Compound, Case, Theory, Remark, Passivation reaction energy (negative if exothermic) exchanging atoms with N2 molecules (Fermi level at mid-gap of amorphous InGa3Zn2O8) [eV], "Passivation reaction energy (negative if exothermic) from NH3, releasing 3/2 H2 (Fermi level at mid-gap of amorphous InGa3Zn2O8) [eV]"
an O vacancy with added N near the interface of amorphous Al2O3 on amorphous InGa3Zn2O8, 5.2 Å into the amorphous Al2O3 from interface 1, DFT-HSE06, one site in one model; a lower structure may be missing; the defect moves or rebonds away from this site; includes a wider rearrangement of the stack; not checked against measurements, 1.81, 2.92